Computed values

rhombohedral K4 Sb2 Zn1 (R-3m, #166) ((10-10) biaxial strain, ε = -1%) was studied in r2SCAN meta-GGA (remark: without LO-TO splitting), where its highest Γ-point phonon frequency equals 289 cm^-1.
Within SCAN, KTlCu2Br4 (I222) (remark: doubtful: it includes the strain energy of another functional's geometry) is found to have a formation energy of -0.96 eV per atom.
trigonal Bi1 Ge1 Se3 (P-31m, #162) was studied in SCAN+rVV10, where its mean atomic volume equals 27.9 Å^3/atom.
monoclinic ordered SrZr0.5Ti0.5O3 (C2/m, #12) ((001) biaxial strain, ε = -0.8%) was studied in DFT (PBEsol) (remark: without LO-TO splitting), where its highest Γ-point phonon frequency equals 813 cm^-1.
Within mTASK, AuLiCuPSe4 (I-4) (remark: doubtful) is found to have a hole conductivity effective mass (directional harmonic mean) of 0.661 mₑ.
Ta3Sb2 (R-3m) was studied in MACE-MPA-0 (machine-learned potential) (remark: without LO-TO splitting), where its highest Γ-point phonon frequency equals 168 cm^-1.
Within WC, ScZrCoZn (P4mm) (+3% shear strain between [001] and [100]) is found to have a magnetic moment of 0.14 μ_B/atom.
monoclinic C4 Hf1 Mo1 Nb2 (P2/m, #10) was studied in PET-OMat-S (machine-learned potential), where its mean atomic volume equals 11.4 Å^3/atom.